First-principles data

tetragonal SrMg2RuGa [P4/mmm, #123]
functional: r2SCAN
width of the hyperbolic frequency range: 0.00 eV
avg. Im ε_inter for λ from 800 to 2500 nm: 5.3

tetragonal Sc2Ru5ZnB2 [P4/mbm, #127]
functional: r2SCAN
width of the hyperbolic frequency range: 0.00 eV
avg. Im ε_inter for λ from 800 to 2500 nm: 44

Sc2PdGa9 [P4/mmm]
functional: r2SCAN
width of the hyperbolic frequency range: 0.00 eV
avg. Im ε_inter for λ from 800 to 2500 nm: 65

Ti4ZnSbN2 [P-6m2]
functional: r2SCAN
width of the hyperbolic frequency range: 0.00 eV
avg. Im ε_inter for λ from 800 to 2500 nm: 44

hexagonal Ta2V3Sn [P63/mmc, #194]
functional: r2SCAN
width of the hyperbolic frequency range: 0.00 eV
avg. Im ε_inter for λ from 800 to 2500 nm: 43

monoclinic Cu6ZnGa2 [C2/m, #12]
functional: r2SCAN
width of the hyperbolic frequency range: 0.00 eV
avg. Im ε_inter for λ from 800 to 2500 nm: 14

tetragonal YMg3Ag4 [P4/mmm, #123]
functional: r2SCAN
width of the hyperbolic frequency range: 0.00 eV
avg. Im ε_inter for λ from 800 to 2500 nm: 34

monoclinic Ca3Ag4Sn2 [C2/m, #12]
functional: r2SCAN
width of the hyperbolic frequency range: 0.00 eV
avg. Im ε_inter for λ from 800 to 2500 nm: 25

orthorhombic TiMo [Amm2, #38]
functional: r2SCAN
width of the hyperbolic frequency range: 0.00 eV
avg. Im ε_inter for λ from 800 to 2500 nm: 67

tetragonal Ba2Mg4In3Ga [P-4m2, #115]
functional: r2SCAN
width of the hyperbolic frequency range: 0.00 eV
avg. Im ε_inter for λ from 800 to 2500 nm: 26

SrNi2Ga2 [I4/mmm]
functional: r2SCAN
width of the hyperbolic frequency range: 0.00 eV
avg. Im ε_inter for λ from 800 to 2500 nm: 19

MnNi2Cu [I-4m2]
functional: r2SCAN
width of the hyperbolic frequency range: 0.00 eV
avg. Im ε_inter for λ from 800 to 2500 nm: 46